DFT results

Calculations on La$_{4}$Ga$_{3}$Sn (space group #25) with r2SCAN meta-GGA yield a volume of 29.3 Å³ per atom.
With r2SCAN meta-GGA, we obtain for NaNpS$_{2}$ (space group #166) a volume of 24.2 Å³ per atom.
With r2SCAN+rVV10, we obtain for Sr$_{2}$ScO$_{3}$Br (space group #129) a volume of 17.5 Å³ per atom.
With r2SCAN+rVV10, we obtain for KY$_{3}$Ag$_{2}$Se$_{6}$ (space group #12) a volume of 25.7 Å³ per atom.
With r2SCAN meta-GGA, we obtain for La$_{2}$YSc (space group #12) a volume of 32.3 Å³ per atom.
Calculations on BiAuO$_{2}$ (space group #11) with r2SCAN meta-GGA yield a volume of 17.5 Å³ per atom.
With r2SCAN meta-GGA, we obtain for monoclinic LaAgGe₂S₆ (space group C2/c) a volume of 24.2 Å³ per atom.
Calculations on AgSbH2Cl8 (space group C2/m) with r2SCAN+rVV10 yield a volume of 23.4 Å³ per atom.
Calculations on La$_{6}$RuIr$_{2}$Au (space group #146) with r2SCAN meta-GGA yield a volume of 30.9 Å³ per atom.
Calculations on La$_{3}$O$_{4}$At (space group #123) with r2SCAN meta-GGA yield a volume of 21.5 Å³ per atom.
Calculations on YMg$_{2}$Co (space group #2) with r2SCAN meta-GGA yield a volume of 21.4 Å³ per atom.
Calculations on Sc$_{2}$V$_{3}$Si$_{4}$ (space group #14) with r2SCAN meta-GGA yield a volume of 14.8 Å³ per atom.